Computed values

DFT (PBEsol) predicts that Nb at the position of one Al atom in amorphous Al2O3 between Mo(110) electrodes (2.4 Å from the electrode's outer plane at interface 1, at a site bonded to 4 O, 8.9×10¹³ per cm²) (remark: one site in one model; includes another atom's leaving its site; includes a wider rearrangement of the stack; only its sign was checked against measurements) has a change in the barrier to electrons at the gate electrode (positive when the effective work function goes up) of -0.08 eV. DLPNO-CCSD(T)/CBS//B3LYP-D4 plus ωB97M-V/SMD solvation with no outer waters and a literature proton hydration energy gives the deprotonation of [AlF(H2O)5]²⁺ in water to give [AlF(OH)(H2O)4]⁺ and H⁺ (remark: the same calculation in ωB97M-V/SMD missed its lab check; the method's mean absolute error on like measurements is 4.4 log units) a pKa value at 25 °C of 0.8. PBEsol ΔSCF on r2SCAN geometries predicts that a Ge vacancy in rutile GeO2 [P42/mnm, tetragonal] (charge -4, atom: Ge with 6 O at 1.76 to 2.00 Å, 2.7 Å from the defect) (remark: such values missed their lab check) has a ΔEB(Ge 2p) relative to the perfect crystal of -1.78 eV. harmonic transition-state theory on RPBE//rev-vdW-DF2 predicts that SiI2(a) → SiI(a) + I(a) on the Si-terminated (10-12) face of NbSi2 has a log10 of the reactive uptake coefficient per gas-surface collision at T = 300 °C of 0.0. HSE06 on r2SCAN geometries gives an O atom (bonded to 1 In, 1 Ga and 1 Zn at 1.85 to 2.16 Å) in amorphous phase of In-Ga-Zn-O with 2:1:1 cation stoichiometry (pristine, quenched model 2) (remark: such values missed their lab check; a learned potential made the glass) a ¹⁷O NMR quadrupolar coupling parameter C_Q of 5.23 MHz. ωB97M-V//ωB97X-D3(BJ) predicts that the gas-phase dissociation Ru(allyl)2(cod)⁺ → Ru(allyl)2 + cod⁺ (cod: 1,5-cyclooctadiene) (remark: not checked against measurements; a ground state's spin is unsure) has a fragmentation energy at 0 K of 4.06 eV. transition-state theory on HSE06-D3(BJ)//r2SCAN+rVV10 gives the reaction Ru(chd)(CO)3 → Ru(chd)(CO)2* + CO (Ru(chd)(CO)3 = tricarbonyl(1,3-cyclohexadiene)ruthenium) at a full inhibitor layer of bis(dimethylamino)dimethylsilane (bound by SiMe2(NMe2)2 + H* → SiC4H12N* + C2H7N; 2.1 per nm²), less one molecule per cell, on amorphous SiO2 with 4.1 OH per nm² (1.45 nm² cell, gas at 10 Pa) (remark: not checked against measurements; one patch of a glass that a learned potential made; the reference layer relaxed to a lower form; the slab has a lower form; with estimated vibrations) a log₁₀ of the net reaction rate per surface site (s⁻¹) at 150 °C, side reactions ignored of -10.7, a log₁₀ of the net reaction rate per surface site (s⁻¹) at 250 °C, side reactions ignored of -8.7 and a log₁₀ of the net reaction rate per surface site (s⁻¹) at 350 °C, side reactions ignored of -7.3. PBE0-D3(BJ)/SMD//B3LYP-D4 gives the aqueous oxidation of the Si-Si bond of SiH(SiH3)2-SiH3 (a cluster model of silicon) by ClO⁻ (3 further explicit waters, etchant at 1 mol/L, one-step oxidation) (remark: this method missed its lab check) a Gibbs energy change ΔG for forming the prereaction complex from the separated reactants at 25 °C of 42.1 kJ mol⁻¹, a Gibbs energy of the transition state relative to the separated reactants (2 Si-O bonds form, Si-Si breaks and O-Cl breaks, 25 °C) of 52.1 kJ/mol and a Gibbs energy ΔG of the post-reactive complex relative to the reactants at infinite separation (25 °C) of -413.9 kJ mol⁻¹. r2SCAN+rVV10//rev-vdW-DF2 predicts that N2H4 on Cp-precovered Mo(110) (1.7 Cp/nm²) (supercell area of 1.75 nm²) (remark: the same calculation in rev-vdW-DF2 missed its lab check on clean surfaces; the clean surface's cell may differ in width) has a ΔE_ads relative to the clean surface (positive = weaker adsorption) of 0.34 eV. PBEsol ΔSCF on r2SCAN+rVV10 geometries predicts that a C atom (bonded to O and Mo; one of 6 alike) of intact adsorbed Mo(CO)6 on surface-fluorinated (-111)-oriented monoclinic HfO2 (fluorine areal density 18.3 nm⁻²) (adsorbed at a surface density of 0.76 × 10¹⁴ per cm²) (remark: not checked against measurements; the surface is metastable, as it has a lower form; a bond of the surface opens) has a core-level C 1s binding-energy shift (relative to C bonded to O and Mo in gaseous hexacarbonylmolybdenum) of -0.17 eV. PBEsol on HSE06 geometries predicts that a vacancy of Zn in wurtzite ZnO [P63mc] (charge -1, spin 1/2, about Cs symmetry, nucleus: Zn with 4 O at 1.92 to 2.01 Å, 2.01 Å from the atom with the most spin) has a ⁶⁷Zn electric quadrupole coupling e²qQ/h of 8.71 MHz and a net spin within the atom's Voronoi cell of 0.016 electrons. rev-vdW-DF2 predicts that SiCl3OCH3(a) → SiCl2OCH3(a) + Cl(a) on the Si-terminated (10-12) face of TaSi2 has a d(Si–Cl) at the transition state for the bond being cleaved of 2.19 angstrom, a ν‡ (magnitude of the imaginary frequency, fixed slab) of 84 cm^-1, a net QTAIM charge on the adsorbate in the transition state of -0.25 e and a ΔE_ZPE‡ for the forward reaction of -0.03 eV. r2SCAN-D4//ωB97M-V predicts that the gas-phase reaction TeI2 + NH3 → TeI(NH2) + HI (remark: not checked against measurements; the saddle lies below the separated products; the barrier from the reactants' complex may be much higher) has an enthalpy of activation at 298 K (one step, relative to separated reactants) of 57.0 kJ mol⁻¹. HSE06 hybrid DFT predicts that the Al–vacancy pair in Si (charge -1, spin 1, about D3d symmetry, nucleus: Si with 4 Si at 2.36 to 2.39 Å, 4.0 Å from the atom with the most spin, mean of 6 alike) (remark: the ground state is unsure; the isotropic part lacks core polarization) has a ²⁹Si a_iso of -3.38 MHz and an axial spin-dipolar term b of the ²⁹Si A-tensor (A∥ = a_iso + 2b) of -0.90 MHz. rev-vdW-DF2 predicts that Ge in place of one Cu atom in the top plane of the Cu(100) surface has a Ge height above the topmost atoms of the clean surface of 0.22 angstrom, a distance of Ge from the ideal lattice position of 0.22 angstrom, a distance between Ge and the closest Cu atom of 2.56 angstrom, an AIM atomic charge q_Ge of 0.00 e and a maximal displacement magnitude among host atoms of 0.04 angstrom. HSE06 hybrid DFT predicts that Hg3Ca [P63/mmc, hexagonal] (cell and coordinates from the r²SCAN meta-GGA) has a Sharvin conductance per unit area through the (0001) plane of 0.607 ×10¹⁵ S/m², a Sharvin conductance per unit area through the (10-10) plane of 0.549 ×10¹⁵ S/m², a Sharvin conductance per unit area through the (11-20) plane of 0.566 ×10¹⁵ S/m² and a Sharvin conductance per unit area through the (10-11) plane of 0.604 ×10¹⁵ S/m². r2SCAN+rVV10 gives a vacuum-separated ZrO2 (110) slab containing 7 cation planes and constructed from the cubic structure (space group Fm-3m) (clean slab with symmetry constraints) (remark: not checked against measurements; keeps its phase only while its symmetry is held) an average nearest-neighbour bond length in cation plane 1 counted inwards from the surface (mean of upper and lower faces) of 2.118 angstrom, an average nearest-neighbour bond length in cation plane 2 counted inwards from the surface (mean of upper and lower faces) of 2.194 angstrom, an average nearest-neighbour bond length in cation plane 3 counted inwards from the surface (mean of upper and lower faces) of 2.198 angstrom and an average nearest-neighbour bond length in cation plane 4 counted inwards from the surface (mean of upper and lower faces) of 2.203 angstrom. TASK on r2SCAN+rVV10 geometries gives a shorted capacitor of (0001)-oriented wurtzite-type AlN with (001)-oriented, SrO-terminated SrRuO3 electrodes (8 cation layers thick, cubic perovskite SrRuO3 strained to match the film, single domain with abrupt interfaces) (remark: the same calculation in HSE06 missed its lab check; an electrode reconstructed; carriers spilled into the film in r2SCAN+rVV10, so barriers and fields reflect a pinned band edge, not the interface) an EC − EF at the interface that the polarisation points away from of 6.20 eV, an n-type Schottky barrier with polarisation pointing towards the interface of 0.73 eV, a hole SBH at the interface on the tail side of the polarization vector of -0.39 eV and a hole Schottky barrier height with polarization pointing toward the interface of 5.08 eV. r2SCAN+rVV10 gives the bcc Mo(110) / one sheet of 2H-MoS2 / bcc Mo(110) junction (listed from the bottom up, matched at 6:5:6 surface cells, strained by up to 1.5%, each crystal's close-packed rows turned from the last one's by 19° then 19°, taking the sheet's zigzag rows) (remark: an idealized interface) an interlayer spacing (between the 2H-MoS2 and the upper Mo) of 2.20 Å, a shortest S-Mo distance (between the 2H-MoS2 and the upper Mo) of 2.41 Å and a shortest Mo-Mo distance (between the 2H-MoS2 and the upper Mo) of 3.67 Å. HSE06 on r2SCAN geometries predicts that an In atom (neighbours O at 2.08, 2.12, 2.23 and 2.41 Å; nearest metal Zn at 2.94 Å; 1.69 Å from the defect) with the most spin in its sphere at an O vacancy (charge +1; the missing O was bonded to 1 In and 3 Zn; nearest metals In at 1.7 Å, Zn at 2.2 Å, Zn at 2.4 Å, Zn at 2.9 Å and Zn at 3.3 Å) in amorphous In-Zn mixed oxide with a molar In-to-Zn ratio of 1:1 (remark: not checked against measurements; a learned potential made the glass; it may ionize in a larger cell; this method's Ga and In couplings were 30 to 70% too small in two measured radicals; the isotropic part lacks core polarization; this form is never the stable one in HSE06) has a ¹¹⁵In hyperfine tensor average (Axx + Ayy + Azz)/3 of 3902 MHz, a smallest-magnitude principal value of the ¹¹⁵In hyperfine tensor of 3818 MHz, an intermediate-magnitude principal value of the ¹¹⁵In hyperfine tensor of 3823 MHz and a ¹¹⁵In A-tensor principal value (largest by absolute value) of 4064 MHz. ωB97M-V//PBE0-D3(BJ) predicts that the gas-phase reaction AlH2(OtBu) → AlH + tBuOH (remark: not checked against measurements) has an enthalpy of activation at 298 K (one step) of 294.0 kJ mol⁻¹, a one-step Gibbs energy of the transition state relative to the reactants at 298 K and 1 bar of 292 kJ mol⁻¹, a one-step Gibbs energy of the transition state relative to the reactants at 500 K and 1 bar of 291 kJ mol⁻¹ and a one-step Gibbs energy of the transition state relative to the reactants at 700 K and 1 bar of 290 kJ mol⁻¹. ωB97M-V//ωB97X-D3(BJ) gives fragmentation of the vapor-phase pyridine complex TaF5(C5H5N) on electron capture into F⁻ and TaF4(C5H5N) (py: pyridine) (remark: not checked against measurements) a 0 K thermochemical threshold energy of 2.95 eV. detailed balance with unit sticking on optB88-vdW//rev-vdW-DF2 gives cyclo[C(CH2CH3)CH2CH2CH2CH] on the Si termination of IrSi(011) (axis setting b < a < c) (remark: the same calculation in rev-vdW-DF2 missed its lab check on binding energies) a log₁₀ of the desorption rate coefficient in s⁻¹ at 200 °C of 5.3, a log₁₀ of the desorption rate coefficient in s⁻¹ at 300 °C of 7.6 and a log₁₀ of the desorption rate coefficient in s⁻¹ at 400 °C of 9.2. transition-state theory with Eckart tunneling on ωB97M-V//ωB97X-D3(BJ) predicts that the gas-phase reaction MoCl5 + HI → MoCl4I + HCl (remark: this method missed its lab check on rates) has a log₁₀ of the rate coefficient in cm³ molecule⁻¹ s⁻¹ at 100 °C in the high-pressure limit of -18.3, a log₁₀ of the rate coefficient in cm³ molecule⁻¹ s⁻¹ at 200 °C in the high-pressure limit of -17.3, a log₁₀ of the rate coefficient in cm³ molecule⁻¹ s⁻¹ at 300 °C in the high-pressure limit of -16.6 and a log₁₀ of the rate coefficient in cm³ molecule⁻¹ s⁻¹ at 400 °C in the high-pressure limit of -16.1.